Simulation summary

According to rev-vdW-DF2, Al (aluminum) [Fm3̄m] has a cohesive energy of 3.35 eV/atom. As measured, it has a cohesive energy of 78 kcal/mol (298 K).

At the ωB97M-V//ωB97X-D3(BJ) level, the gas-phase reaction HfCl4 + Si(OH)(OSiH3)3 → Hf(OH)Cl3 + SiCl(OSiH3)3 (second reactant: a molecular model of a lone silanol; surface modeled: silica) (remark: another of the model's groups binds in the highest saddle, which may lie too low) shows a Eckart tunneling factor at the highest transition state (100 °C) of 1, a Eckart tunneling factor at the highest transition state (200 °C) of 1, a Eckart tunneling factor at the highest transition state (300 °C) of 1 and a Eckart tunneling factor at the highest transition state (400 °C) of 1.